DFT results

[HSE] orthorhombic Sn2IF3 (space group Cmcm): electronic permittivity = 4.39, refractive index = 2.10, birefringence = 0.220, reflectance below the gap = 0.125, electronic polarisability = 17.5 Å³ per formula unit
[r²SCAN+U] trigonal MnGeTeO6 (space group P312), T = 600 K: lattice thermal conductivity within one 100 nm grain (a) = 4.8 W/(m K), lattice thermal conductivity within one 100 nm grain (b) = 4.8 W/(m K), lattice thermal conductivity within one 100 nm grain (c) = 2.4 W/(m K)
[r²SCAN+SOC] triclinic C14H24Ag2F4O4S4 (space group P-1), holes: Seebeck coefficient at 600 K (doping 1e+18 per cm³) = 711 μV/K, Seebeck coefficient at 600 K (doping 1e+19 per cm³) = 513 μV/K, Seebeck coefficient at 600 K (doping 1e+20 per cm³) = 314 μV/K, Seebeck coefficient at 600 K (doping 1e+21 per cm³) = 115 μV/K
[r²SCAN+SOC] orthorhombic SrZnO2 (strontium zinc oxide) (space group Pna21), electrons: Seebeck coefficient at 300 K (doping 1e+18 per cm³) = -362 μV/K, Seebeck coefficient at 300 K (doping 1e+19 per cm³) = -176 μV/K, Seebeck coefficient at 300 K (doping 1e+20 per cm³) = -51 μV/K
[r²SCAN] CaSiN2 (space group Pbca), at 300 K: lattice thermal conductivity = 3.3 W/(m K), isotopically pure lattice thermal conductivity = 3.3 W/(m K), lattice thermal conductivity in 100 nm grains = 2.6 W/(m K), lattice thermal diffusivity = 1.4 mm²/s, isochoric heat capacity = 2.28 MJ/(m³ K), heat capacity weighted anharmonic linewidth percent of frequency = 3.0
[r²SCAN+rVV10] tetragonal copper chromium selenide Cu2CrSe4 (space group I-42m), T = 600 K: median free path (heat carriers) = 21 nm, median speed (heat carriers) = 1.9 km/s, median lifetime (heat carriers) = 10 ps
[r²SCAN] SmZn3P3 (space group P63/mmc) (remark: 4f levels left out): energy above hull = 0.0 meV/atom, density = 5.29 g/cm³
[r²SCAN] BaHo2O4 (space group Pnma) (remark: without LO-TO splitting): top optical phonon = 581 cm-1
[r²SCAN+rVV10] trigonal YSiTe3 (space group P-31m): vibrational free energy (50 K) = 27 meV/atom, vibrational free energy (100 K) = 21 meV/atom, vibrational free energy (200 K) = -5 meV/atom, vibrational free energy (298 K) = -41 meV/atom, vibrational free energy (600 K) = -194 meV/atom, vibrational free energy (1000 K) = -457 meV/atom
[r²SCAN+rVV10] orthorhombic intermetallic LiCaBi (space group Pnma): highest mode slope = 15.1 cm-1/GPa, highest mode Gruneisen parameter = 1.47, least Gruneisen parameter of modes from 50 cm-1 = 0.7, bulk modulus = 34 GPa
[r²SCAN] tetragonal ordered Mg0.5Cd0.5SiAs2 (space group I-4), T = 300 K: lattice thermal conductivity within one 100 nm grain (a) = 4.2 W/(m K), lattice thermal conductivity within one 100 nm grain (b) = 4.2 W/(m K), lattice thermal conductivity within one 100 nm grain (c) = 3.3 W/(m K)
[r²SCAN] monoclinic barium zinc iridium oxide Ba3ZnIrO6 (space group C2/c), T = 300 K: lattice thermal conductivity (a) = 2.5 W/(m K), lattice thermal conductivity (b) = 2.1 W/(m K), lattice thermal conductivity (c) = 2.1 W/(m K)
[HSE06+SOC] monoclinic ordered In1.75Ga0.25O3 (space group C2/c), holes (remark: The holes are so heavy that they may hop rather than move in bands, which the calculation assumes): highest power factor over relaxation time (300 K) = 14 ×10¹⁰ W/(m K² s), highest power factor over relaxation time (600 K) = 17 ×10¹⁰ W/(m K² s), highest power factor over relaxation time (900 K) = 17 ×10¹⁰ W/(m K² s)
[r²SCAN] orthorhombic zirconium aluminum oxide Zr3AlO (space group Cmcm): plasma energy = 3.6 eV, root mean square Fermi speed = 0.43 ×10⁶ m/s, states of both spins at Fermi level = 0.48 per eV per atom, electron phonon coupling lambda = 0.41, transport electron phonon coupling = 0.45, phonon energy below which half of the transport coupling lies = 20 meV
[r²SCAN] triclinic barium titanium oxide Ba2Ti11O24 (space group P1): static permittivity = 48
[r²SCAN+rVV10] tetragonal Ba2Sr2BiSbO (space group I4mm), T = 300 K: frequency below which heat is carried (50%) = 34 cm-1, frequency below which heat is carried (90%) = 140 cm-1
[r²SCAN+rVV10] trigonal magnesium tin telluride MgSnTe2 (space group P3m1), T = 300 K: lattice thermal conductivity within one 100 nm grain (a) = 1.7 W/(m K), lattice thermal conductivity within one 100 nm grain (b) = 1.7 W/(m K), lattice thermal conductivity within one 100 nm grain (c) = 0.90 W/(m K)
[r²SCAN+U] LiMnO(PO4) (space group P-1): energy above hull = 18 meV/atom, density = 3.61 g/cm³
[r²SCAN] wurtzite-derived Zn3MoN4: highest mode slope = 3.3 cm-1/GPa, highest mode Gruneisen parameter = 0.63, least Gruneisen parameter of modes from 50 cm-1 = -0.6, bulk modulus = 161 GPa
[r²SCAN+SOC] tetragonal ordered Ba0.5Sr0.5MgF4 (space group I-4), holes (remark: The holes are so heavy that they may hop rather than move in bands, which the calculation assumes): Seebeck coefficient at 900 K (doping 1e+18 per cm³) = 904 μV/K, Seebeck coefficient at 900 K (doping 1e+19 per cm³) = 706 μV/K, Seebeck coefficient at 900 K (doping 1e+20 per cm³) = 508 μV/K, Seebeck coefficient at 900 K (doping 1e+21 per cm³) = 310 μV/K
[HSE06+SOC] triclinic BiB4O6(OH)3 (space group P-1), holes: Seebeck coefficient at 900 K (doping 1e+18 per cm³) = 758 μV/K, Seebeck coefficient at 900 K (doping 1e+19 per cm³) = 559 μV/K, Seebeck coefficient at 900 K (doping 1e+20 per cm³) = 361 μV/K, Seebeck coefficient at 900 K (doping 1e+21 per cm³) = 160 μV/K
[r²SCAN] garnet-type Ca3Zn3Te2O12, T = 600 K: lattice thermal conductivity = 2.4 W/(m K), isotopically pure lattice thermal conductivity = 2.5 W/(m K), lattice thermal conductivity in 100 nm grains = 1.9 W/(m K), lattice thermal diffusivity = 0.79 mm²/s, isochoric heat capacity = 3.09 MJ/(m³ K), heat capacity weighted anharmonic linewidth percent of frequency = 4.6
[r²SCAN+U] rhombohedral silver chromium fluoride Ag3CrF6 (space group R-3c) (remark: without LO-TO splitting): top optical phonon = 517 cm-1
[r²SCAN] LiNbO3-type zinc metatitanate: calculated non-polar reference's band gap = 2.77 eV